compound & space group & system & functional & remark & result & observed \\
\hline
2H-aluminium nitride & - & Cr at the Al position, ground-state structure at each charge state q & r²SCAN & not checked against measurements & (0/−) CTL above the VBM 3.29 eV; pressure coefficient of the (0/-1) transition level relative to the valence band maximum 18 meV/GPa; pressure coefficient of the energy separation from the (0/-1) level up to the CBM 24 meV/GPa & - \\
4H-carborundum & - & vacancy–O complex (v_Si–O_C), on a hexagonal C lattice site and a quasi-cubic Si lattice site, total spin moment 1 μB in the +1 charge state and 2 μB in the 0 charge state & r²SCAN & may be a broken-symmetry spin state; this method missed its lab check & (+/0) CTL above the VBM 0.62 eV; (+/0) CTL below the CBM 1.98 eV & - \\
quartz (silicon dioxide) & #154 & interstitial C atom & r2SCAN with HSE06 band edges & a lower state may be missing; the host's gap may be too narrow & (2+/0) CTL above the VBM 2.76 eV; (2+/0) CTL below the CBM 5.04 eV; (0/−) CTL above the VBM 5.47 eV; (0/−) CTL below the CBM 2.33 eV; (−/2−) CTL above the VBM 6.93 eV; (−/2−) CTL below the CBM 0.86 eV & - \\
Al-for-Mo substitution in a freestanding 2H-phase MoS₂ monolayer & - & - & r2SCAN+rVV10 + spin-orbit coupling & such values missed their lab check & (−/2−) CTL above the VBM 1.91 eV; (−/2−) CTL below the CBM -0.18 eV; CTL (-1/-2) w.r.t. vacuum -4.21 eV & - \\
a-SiO₂ with one OH per six Si and one extra La atom & - & averaged over the lowest-energy site in each cell & r2SCAN+rVV10 on r2SCAN geometries & not checked against measurements; the glass is a bond-switching model & (3+/+) CTL above the VBM 1.59 eV; (+/0) CTL above the VBM 5.63 eV & - \\
diamond cubic elemental silicon & - & substitutional Sr & r2SCAN with HSE06 band edges & not converged with the cell's size; a charge may not be stable & (2+/+) CTL above the VBM 0.05 eV; (2+/+) CTL below the CBM 1.09 eV; (+/0) CTL above the VBM 0.57 eV; (+/0) CTL below the CBM 0.57 eV; (0/−) CTL above the VBM 0.81 eV; (0/−) CTL below the CBM 0.33 eV & Si (Fd-3m): defect level below the conduction band 0.28 eV (for Sr, donor) \\
β-Si3N4 & P63/m & Ga on Si's site, in its lowest form at each charge & HSE & not checked against measurements & (0/−) CTL above the VBM 0.64 eV; pressure coefficient of the (0/-1) transition level relative to the valence band maximum -1 meV/GPa; pressure coefficient of the energy separation from the (0/-1) level up to the CBM 15 meV/GPa & - \\
tetragonal germanium oxide & - & F–As complex (F_O–As_Ge), ground-state structure at each charge state q & HSE & the pair may not be bound; its two charges lie on unlike sites or axes; not checked against measurements & (2+/0) CTL above the VBM 2.76 eV; pressure coefficient of the (+2/0) transition level relative to the valence band maximum 25 meV/GPa; pressure coefficient of the energy separation from the (+2/0) level up to the CBM 28 meV/GPa & - \\
an adatom of Fe on free-standing monolayer 2H-WSe2 & - & - & dielectric-dependent range-separated hybrid r2SCAN & such values missed their lab check & (+/0) CTL above the VBM 1.30 eV; (+/0) CTL below the CBM 1.27 eV; CTL (+1/0) w.r.t. vacuum -4.46 eV & - \\
Br-for-Se substitution in a freestanding 2H-phase MoSe₂ monolayer & - & - & HSE & such values missed their lab check & (+/0) CTL above the VBM 1.18 eV; (+/0) CTL below the CBM 0.80 eV; CTL (+1/0) w.r.t. vacuum -4.54 eV & - \\
wurtzite GaN & P63mc & W on Ga's site & DD-RSH-CAM & spin-orbit coupling matters here, and is left out; less sure for a partly filled d or f shell & (3+/2+) CTL above the VBM 1.79 eV; (3+/2+) CTL below the CBM 1.84 eV; (2+/+) CTL above the VBM 2.21 eV; (2+/+) CTL below the CBM 1.42 eV & - \\
α-stannous oxide & - & interstitial Cu atom & HSE06 + a hydrogenic model with r2SCAN's band mass & an unsure finite-size correction; a lower state may be missing; less sure for a partly filled d or f shell; this method missed its lab check & (+/0) CTL above the VBM 0.33 eV; (+/0) CTL below the CBM 0.01 eV & - \\
hafnium zirconate & #4 & Al at the Zr position, ordered alloy & HSE & the host's gap may be too narrow; not checked against measurements & (+/−) CTL above the VBM 1.33 eV; (+/−) CTL below the CBM 4.41 eV & - \\
ferroelectric LN & #161 & Cl at the O position & HSE & the host's gap is unsure; this method missed its lab check & (+/0) CTL above the VBM 4.54 eV; (+/0) CTL below the CBM 0.69 eV & - \\
monoclinic HfO2 & P21/c & interstitial Mo, net spin 1 μB at charge +3 and 2 μB at charge +2, in a metastable form at charge +2 & HSE & - & (3+/2+) CTL above the VBM 3.18 eV; (3+/2+) CTL below the CBM 2.54 eV & - \\
rhombohedral barium titanium oxide & - & B at the O position & HSE & not converged with the cell's size; a charge may not be stable; the carriers may be the host's own; the host's gap is unsure & (2−/3−) CTL above the VBM 3.87 eV; (2−/3−) CTL below the CBM 0.42 eV & - \\